According to GGA-PBE, orthorhombic Ni2GeSi (100) (space group #31) (6.8-Å-thick slab) has a surface energy of 1.60 J/m2.

According to WC, the point defect Ni_{Ti} in tetragonal STO (1/8 substitution) has a substitution energy of 8.27 eV.

According to GGA-PBEsol, orthorhombic GaNi2As (100) (space group #31) (6.9-Å-thick slab) has a mean distance to the nearest neighbour of 2.315 Å, a distance between the film's outermost nuclei of 5.516 Å and a shortest distance between two atoms of 2.281 Å.

According to GGA-PBE, monoclinic SnZr3Si4S2O14 (space group #6) has an energy of mixing from Zr2Si2SO7 and Sn2Si2SO7 in the Cm structure of -12.60 meV/atom.

At the non-SCC DFTB+LJ (tight binding) level, a sheet of BN (space group Fmm2) (1 layer) shows a hole mass (harmonic mean over directions) of 0.650 m_e.

At the GGA-PBE level, a neutral Ni vacancy in NiO (space group R-3m) (28-atom cell, Ni-rich) (remark: doubtful) shows a formation energy of 0.26 eV.

According to GGA-PBEsol, a (001) slab of silicon (Si) (film thickness: 14.9 Å, termination: H) has an electron affinity of 4.02 eV.

At the PET-OMat-S+D3(BJ) (machine-learned potential) level, a neutral Te vacancy in Na4Ag4SeSTe2 (space group I4mm) (24-atom cell, from the pure elements) shows a formation energy of 2.13 eV.

At the MACE-MPA-0 (machine-learned potential) level, monoclinic Cu3Co (space group #15) (remark: without LO-TO splitting) shows a highest zone-center phonon frequency of 237 cm-1.

According to r2SCAN+D4, monoclinic Sb4S3Te3 (space group #8) (remark: doubtful) has a mean electron effective mass of 0.21 m_e.

According to DFT-LDA, tetragonal Ge5SiN8 (space group #82) has a bulk modulus of 217 GPa.

At the r²SCAN level, a neutral Pb vacancy (site 3 of 4) in Pb4SSeTe2 (space group Pmm2) (32-atom cell) shows a mean outward shift of the defect site's first shell of neighbours of -0.008 Å and a largest shift of a host atom of 0.136 Å.

According to rVV10, trigonal MoTiN2 (10-10) (space group #164) (9.7-Å-thick slab) has a work function of 4.43 eV.

According to GGA-PBEsol, trigonal Sn3C2Ge (11-20) (space group #156) (5.7-Å-thick slab) has a surface energy of 0.51 J/m2.

According to vdW-DF-C09, B20 nickel monosilicide (001) (space group #198) (4.5-Å-thick slab) (remark: doubtful: it includes the strain energy of another functional's geometry) has a surface energy of 1.51 J/m2.

According to r2SCAN+rVV10, a neutral Al-on-In antisite in AlInN2 (space group R-3m) (28-atom cell, from the pure elements) (remark: doubtful: it includes the strain energy of another functional's geometry) has a formation energy of -2.59 eV.

According to HSE, the point defect F_{i}^{0} in cuprite copper(I) oxide (24-atom simulation cell) (remark: doubtful) has a calculated widest gap near the Fermi level of 1.011 eV and a net spin moment of the cell of 1 μB. In the lab, undoped Cu2O (Pn-3m) shows a band gap of 2.16 eV.

At the r²SCAN level, the point defect Vac_{B}^{0} in hexagonal Pt3NaB (space group #191) (30-atom cell, μ_i = μ_i(pure element)) shows a formation energy of 1.86 eV.

At the r2SCAN+D3(BJ) level, the point defect Vac_{F}^{0} (next to 1 Sn) in t-barium tetrafluorostannate (24-atom cell, μ_i = μ_i(pure element)) (remark: doubtful: the run may have ended in a false, metastable or unconverged electronic or spin state) shows a formation energy of 5.70 eV.

At the GGA-PBEsol level, Cu substituting for Pd in PdGa5 (space group I4/mcm) (1 in 4) shows a lattice constant a of 6.383 Å, a lattice constant c of 9.953 Å, a mean distance from the doped site to its 10 nearest neighbours of 2.622 Å and a change in volume per atom of -0.388 %.

According to GGA-PBE, SnSiGe2 (space group Pm) has a lattice constant a of 7.240 Å, a lattice constant b of 4.170 Å and a lattice constant c of 10.23 Å.

At the B3LYP level, monoclinic GaAlIn2O6 (space group #8) shows a calculated band gap of 4.21 eV.

At the MACE-MPA-0 (machine-learned potential) level, monoclinic Cd2GeSiO6 (space group #14) shows an elastic Debye temperature of 593.9 K.

According to GGA-PBE, the point defect Sn_{Al} (next to 9 Al and 3 Ti) in rhombohedral Al10MoTi (space group #148) (1/40 substitution) has a density of states within about 0.4 eV of the Fermi level of 0.384 states/eV per atom.